OH-terminated α-cristobalite SiO$_2$(101) with 4.9 single Si-OH groups per nm², band of the C-C stretch of CH bonded to two C and Hf (the lower in wavenumber of 2 such; 2 modes per cell) at the reacting site after the step O-Hf(C5H5)2Cl* + H2O → O-Hf(C5H5)2(OH)* + HCl (earlier: HfCp2Cl2 binds at O-H and loses Cl as HCl), cell area 1.6 nm² / rev-vdW-DF2 (remark: such values missed their lab check in r2SCAN+rVV10; the product may have lower forms) / intensity-weighted average harmonic wavenumber 1128 1/cm